With hybrid DFT (HSE06), we obtain for the vacancy-vacancy pair (Vac_La–Vac_O) in A-La2O3 (charge -2, spin 1/2, on the O site with 4 La at a mean 2.39 Å, about Cs symmetry, nucleus: La with 6 O at 2.35 to 2.66 Å, 4.02 Å from the atom with the most spin, mean of 2 alike) (remark: the isotropic part lacks core polarization) a ¹³⁹La A-tensor principal component (smallest in magnitude) of 237 MHz, a middle eigenvalue of the ¹³⁹La hyperfine interaction tensor (ordered by absolute value) of 242 MHz and a largest-magnitude principal value of the ¹³⁹La hyperfine tensor of 316 MHz.